Calculated properties

Q: What does DFT-r2SCAN give for CrGaTeO6 (P42nm)?
A: The net magnetic moment μ is 0.00 μB/atom.